Au2PrSi2 (100) (No. 139), 4.2 Å film
functional: PBEsol
work function: 4.2 eV

B2 RuTi (110), 10.8 Å film
functional: r2SCAN
density of states within about 0.2 eV of the Fermi level: 0.618 states/eV per atom

LaCr6S8 (R-3), Se substituting for S (3-fold site), 1 in 16
functional: HSE06
substitution energy: 0.8 eV

infinite-layer CuSrO2, substitutional Si impurity at the Cu site, 25% Si
functional: LDA
density of states within about 0.4 eV of the Fermi level: 0.452 states/eV per atom